diamond cubic Si in Fd-3m, (110) surface, 17.4 Å film, hydrogen-capped / DFT-PBE / E$_{vac}$ − E$_{CBM}$: 3.78 eV
HfZrO4 in C2/m / optB88-vdW / formation energy from the elements: -3.81 eV atom⁻¹
Al$_{4}$C$_{2}$Si(11$\bar{2}$0) in R$\bar{3}$m, #166, 3.6 Å film / DFT-PBE / ⟨d$_{NN}$⟩: 2.003 angstrom / slab thickness d between the centres of the outermost atoms: 2.402 angstrom / closest atom–atom distance: 1.913 angstrom
SnPtSe4 in P2/m / DFT (LDA) (remark: doubtful) / density of states within about 0.2 eV of the Fermi energy: 0.079 states/eV per atom